Computed values

Calculations on orthorhombic TlAgS (Pnma) with HSE06 yield a complexity factor of the holes in HSE06 of 3.0, a hole mass in HSE06, in the lightest direction of 0.54 mₑ, a hole mass in HSE06, in the heaviest direction of 1.09 mₑ, a least vertical distance from the holes' band to the next, near its edge, in HSE06 of 0.13 eV, an assured complexity factor of the holes in HSE06 of 2.7 and an assured density-of-states mass of the holes in HSE06 of 1.42 mₑ.